At the RPBE on r2SCAN geometries level, an excess Re atom in non-crystalline Ru50Ti50 (relaxed from the largest voids, site-averaged) (remark: not checked against measurements; a learned potential made the glass) shows a solution energy (against bulk Re) of 0.86 eV.

According to optB88-vdW on rev-vdW-DF2 geometries, an ordered monolayer of the phosphonic acid C4H11O3P (R-PO(OH)2 → RPO3H* + ½ H2, R = butyl) on bare Pt(111) (5 molecules per nm², 1 per cell) (remark: not checked against measurements; includes a rearrangement of the surface) has a reaction energy per molecule (from the uncoated surface and the gas, negative if favourable) of -1.33 eV.